Simulation summary

HSE06 run on trigonal NbRbCsCl₆ (P-31c) finished: computed Eg (direct) = 1.63 eV
HSE06 run on PbMnF4 (C2/c) finished: computed Eg (direct) = 4.44 eV, computed band gap in the presence of spin-orbit coupling = 4.04 eV